At the r2SCAN + spin-orbit coupling level, Sr₂CuInO₃S (space group P4/nmm, #129) (remark: The undoped crystal's own electrons and holes change the coefficient by 10 μV/K or more up to 10¹⁸ per cm³ at 900 K, and the second set's often at heavier doping and lower temperature too. Those values hang on the gap, and on giving electrons and holes the same relaxation time. r2SCAN usually makes a gap too narrow. HSE06 gives these bands a gap of 2.00 eV) shows a undoped Seebeck coefficient with scattering by density of states (600 K) of -980 μV/K and a undoped Seebeck coefficient with scattering by density of states (900 K) of -658 μV/K. At the HSE06 + spin-orbit coupling level, electrons in In4S3 (space group Pnnm) shows a Seebeck coefficient at 900 K (doping 1e+18 per cm³) of -498 μV/K, a Seebeck coefficient at 900 K (doping 1e+19 per cm³) of -309 μV/K and a Seebeck coefficient at 900 K (doping 1e+20 per cm³) of -162 μV/K.